| Crystal | System | Functional | Remark | Principal ³⁵Cl hyperfine value (smallest in size) [MHz] | Principal ³⁵Cl hyperfine value (middle in size) [MHz] | Principal ³⁵Cl hyperfine value (largest in size) [MHz] |
|---|---|---|---|---|---|---|
| β-gallium oxide | pair made of chlorine at the oxygen position and nitrogen at the oxygen position (Cl_O–N_O), charge +1, spin 1/2, on the O site with 3 Ga at a mean 1.91 Å and the O site with 3 Ga at a mean 1.87 Å, about C1 symmetry, nucleus: Cl with 3 Ga at 2.28 to 2.41 Å, part of the defect, 3.15 Å from the atom with the most spin | HSE06 | the isotropic part lacks core polarization; in a test radical the isotropic part was over 25% off the all-electron value | -1.35 | -1.41 | 2.67 |
| m-zirconia | pair made of chlorine at the oxygen position and scandium at the zirconium position (Cl_O–Sc_Zr), charge -1, spin 1/2, on the O site with 3 Zr at a mean 2.09 Å, about C1 symmetry, nucleus: Cl with 1 Sc at 2.40 Å, 2 Zr at 2.44 to 2.56 Å and 3 O at 2.69 to 2.74 Å, part of the defect, 2.44 Å from the atom with the most spin | HSE06 | the isotropic part lacks core polarization; in a test radical the isotropic part was over 25% off the all-electron value | -1.42 | -2.31 | -3.04 |